Task: estimate the PBE0-D3(BJ)//ωB97X-D3(BJ) result for gaseous MnH(CO)4 (name: tetracarbonylhydridomanganese) (remark: not checked against measurements).
Answer: vertical ionization energy 8.72 eV, vertical electron affinity 1.93 eV, adiabatic electron affinity 2.30 eV and anion vertical detachment energy 2.57 eV